First-principles data

When Ti on the Si site neighboring a missing Si atom in 4H-carborundum (4H polytype, charge -2, spin 1, on the hexagonal site of Si and the quasi-cubic site of Si, about Cs symmetry, nucleus: Si with 4 C at 1.83 to 1.91 Å, 1.83 Å from the atom with the most spin, mean of 2 alike, the highest in isotropic coupling's size of 3 such) is calculated with HSE06 (remark: the isotropic part lacks core polarization), the ²⁹Si A-tensor principal component of least magnitude is 12.8 MHz, the ²⁹Si A-tensor principal component of second-largest magnitude is 12.9 MHz and the ²⁹Si A-tensor eigenvalue of greatest magnitude is 13.2 MHz.
We ran HSE06 on Al on Si's site next to interstitial Cr in diamond cubic Si (Fd-3m) (charge +1, spin 2, about Cs symmetry, nucleus: Si with 4 Si at 2.33 to 2.42 Å and 1 Cr at 2.53 Å, 2.53 Å from the atom with the most spin, mean of 2 alike) (remark: the isotropic part lacks core polarization) and found that its ²⁹Si A-tensor principal component of least magnitude is 5.91 MHz, its ²⁹Si A-tensor principal component of second-largest magnitude is 7.66 MHz and its ²⁹Si A-tensor eigenvalue of greatest magnitude is 9.49 MHz.
We ran HSE06 on a N-on-Si antisite defect in β-trisilicon tetranitride (charge 0, spin 1/2, about C1 symmetry, nucleus: Si with 4 N at 1.71 to 1.85 Å, 2.99 Å from the atom with the most spin) (remark: the isotropic part lacks core polarization) and found that its ²⁹Si A-tensor principal component of least magnitude is -11.3 MHz, its ²⁹Si A-tensor principal component of second-largest magnitude is -11.5 MHz and its ²⁹Si A-tensor eigenvalue of greatest magnitude is -16.7 MHz.
When F on the O site neighboring F on the O site in alpha-quartz silicon(IV) oxide (P3221, no. 154) (charge +1, spin 1/2, about C1 symmetry, nucleus: Si with 3 O at 1.59 to 1.60 Å, with the most spin) is calculated with HSE06 (remark: this charge is never the stable one; the isotropic part lacks core polarization), the ²⁹Si A-tensor principal component of least magnitude is -480 MHz, the ²⁹Si A-tensor principal component of second-largest magnitude is -482 MHz and the ²⁹Si A-tensor eigenvalue of greatest magnitude is -589 MHz.